With r²SCAN with a full core hole, we obtain for an O atom (neighbours Ga at 1.93 Å (which has 5 O), In at 2.05 Å (5 O), In at 2.10 Å (6 O), Zn at 2.34 Å (5 O)) in amorphous InGaZnO4 (sample 1, generated by quenching, no defect introduced, smeared by 1 eV, energy axis anchored to the peak position measured for ZnO) (remark: not checked against measurements; a learned potential made the glass) an absolute height of the 1st of 2 peaks in the oxygen K-edge absorption spectrum of 1.02 Mb and a σ_peak (O K-edge, 2nd of 2 peaks) of 0.80 Mb.